Computed values

| compound | symmetry | case | method | 50% thermal conductivity accumulation frequency at 100 nm grain size [cm⁻¹] | 90% thermal conductivity accumulation frequency at 100 nm grain size [cm⁻¹] |
|---|---|---|---|---|---|
| Ba<sub>2</sub>GeTe<sub>5</sub> | Cm | 300 K | r2SCAN+rVV10 | 24 | 68 |